[HSE06 hybrid DFT] LiCu2AsS4 (I-42m, #121): calculated least direct gap = 2.02 eV, calculated band gap with spin-orbit coupling = 1.93 eV, density = 3.66 g/cm³, energy above competing phases = -6 meV/atom
[r2SCAN meta-GGA] KBaSnNbO6 (P4/nmm, #129): calculated band gap = 3.87 eV